Simulation summary

crystal & symmetry & theory & lowest direct band-to-band transition energy minus band gap in DD-r2SCANH [eV] \\
\hline
tetragonal NaZn$_2$InTe$_4$ & I-42m & DD-r²SCANH with spin-orbit coupling & 0.00 \\